First-principles data

## HgIn2Te2 (mercury indium telluride) (No. 11), (001) slab, Te-terminated, with In beneath
r2SCAN+rVV10 results
out-of-plane displacement of outer tellurium atoms (positive away from the slab centre): 0.07 angstrom

## La3Nb8O24 (lanthanum niobium oxide) (No. 12), (20-1) slab, terminated by half a layer of La2O2, with 2 O beneath
r²SCAN results
out-of-plane displacement of outer lanthanum atoms (positive away from the slab centre): -0.17 angstrom
out-of-plane displacement of outer oxygen atoms (positive away from the slab centre): 0.33 angstrom

## B82-Zr2Al (P63/mmc), (10-10) surface, ending in half a plane of Zr over ZrAl
r²SCAN results
out-of-plane displacement of outer zirconium atoms (positive away from the slab centre): -0.40 angstrom

## BaGe5 (barium germanide) (No. 74), (011) slab, Ge-terminated, with Ge and Ge beneath
r²SCAN results
out-of-plane displacement of outer germanium atoms (positive away from the slab centre): -0.54 angstrom

## Co2AlSi (cobalt aluminum silicide) (No. 225), (110) slab, Co2AlSi-terminated, with Co2AlSi beneath
r²SCAN results
out-of-plane displacement of outer cobalt atoms (positive away from the slab centre): -0.05 angstrom
out-of-plane displacement of outer aluminum atoms (positive away from the slab centre): 0.15 angstrom
out-of-plane displacement of outer silicon atoms (positive away from the slab centre): -0.05 angstrom

## Ba2As (barium arsenide) (No. 139), (101) slab, terminated by half a layer of Ba, with Ba and As beneath
r2SCAN+rVV10 results
out-of-plane displacement of outer barium atoms (positive away from the slab centre): 0.06 angstrom

## RhB (P63/mmc), (0001) surface, ending in half a plane of B over Rh
r²SCAN results
out-of-plane displacement of outer boron atoms (positive away from the slab centre): -0.29 angstrom

## U-Ni-Sn compound UNi4Sn (No. 216), (100) slab, terminated by half a layer of U, with 2 Ni beneath
r²SCAN results
out-of-plane displacement of outer uranium atoms (positive away from the slab centre): -0.42 angstrom